Na3Ca2OsO6 [C2/m] / r2SCAN / Os NQCC (absolute value) 79.3 MHz / highest ν$_{NQR}$(Os) 39.7 MHz
1L-Bi$_2$Te$_2$S/1L-WSe$_2$ / r2SCAN+rVV10 / interfacial dipole step ΔV 0.036 eV
Sr3GaP3 [Cmce], electrons / r2SCAN + SOC (remark: The undoped crystal's own electrons and holes change the coefficient by 10 μV/K or more up to 10¹⁸ per cm³ at 900 K, and the second set's often at heavier doping and lower temperature too. Those values hang on the gap, and on giving electrons and holes the same relaxation time. r2SCAN usually makes a gap too narrow. HSE06 gives these bands a gap of 1.37 eV) / maximum PF/τ at 300 K 3.2 ×10¹⁰ W/(m K² s)
Ni$_5$Pt$_2$ [No. 12] / r2SCAN / main component V$_{zz}$ of the EFG tensor at Pt 3.51 ×10²¹ V/m² / electric field gradient asymmetry η at the platinum nucleus 0.27
YCoIr [No. 74], 193Ir Mössbauer spectrum / r2SCAN / Ir quadrupole splitting -4.50 mm/s / main component V$_{zz}$ of the EFG tensor at Ir -28.7 ×10²¹ V/m² / electric field gradient asymmetry η at the iridium nucleus 0.32
BaPtBiSb [Cmcm] / r2SCAN+rVV10 / main component V$_{zz}$ of the EFG tensor at Pt -6.28 ×10²¹ V/m² / electric field gradient asymmetry η at the platinum nucleus 0.76
CuGa3P2Se2 [P-4m2] / GW (G₀W₀@r2SCAN) / calculated energy band gap 1.6 eV
Ba$_3$Bi$_2$MgO$_9$ [No. 164] / HSE06 + SOC / thermoelectric power of the undoped crystal parallel to the a axis at 600 K -487 μV/K / thermoelectric power of the undoped crystal parallel to the a axis at 900 K -318 μV/K / Seebeck tensor component S$_{cc}$ at 600 K without doping -529 μV/K / Seebeck tensor component S$_{cc}$ at 900 K without doping -343 μV/K
CaB$_{12}$H$_{12}$ [No. 15], holes / HSE06 + SOC (remark: The holes are so heavy that they may hop rather than move in bands, which the calculation assumes) / thermopower S with 1e+18 carriers/cm³ at 600 K 832 μV/K / thermopower S with 1e+19 carriers/cm³ at 600 K 633 μV/K / thermopower S with 1e+20 carriers/cm³ at 600 K 435 μV/K / thermopower S with 1e+21 carriers/cm³ at 600 K 240 μV/K
Ba$_3$TaO$_6$ [No. 12] / r2SCAN / spin-wave stiffness constant D 571 meV Å² / exchange stiffness constant A$_{ex}$ 1.3 pJ/m
Zr$_2$MnAl [No. 123] / r2SCAN + SOC / MAE/V -0.064 MJ/m³ / MCA energy -0.030 meV per magnetic atom
Ca$_2$VO$_4$Cl [No. 57], antisite Cl on the O sublattice, site 8e at 0.46 0.23 0.62, in the growth that favours it most / r2SCAN with HSE06 band edges (remark: further charges may be stable) / formation energy in the +1 charge state with the Fermi level at the valence band maximum -1.23 eV
BaCaAuSi$_3$ [No. 69] / r2SCAN / main component V$_{zz}$ of the EFG tensor at Au 38.8 ×10²¹ V/m² / electric field gradient asymmetry η at the gold nucleus 0.31 / Au NQCC (absolute value) 514 MHz / highest ν$_{NQR}$(Au) 261 MHz
BaAl$_2$Se$_2$S$_2$ [No. 66] / r2SCAN+rVV10 and r2SCAN / hole polaron effective mass 2.1 m_e
UMo13P9 [P-6m2] / r2SCAN / lowest plasmon energy 22.67 eV / hyperbolic bandwidth 0.00 eV
Sr$_2$Ir$_2$ZnGa [No. 72], 193Ir Mössbauer spectrum / r2SCAN / Ir quadrupole splitting 0.31 mm/s / main component V$_{zz}$ of the EFG tensor at Ir 1.76 ×10²¹ V/m² / electric field gradient asymmetry η at the iridium nucleus 0.96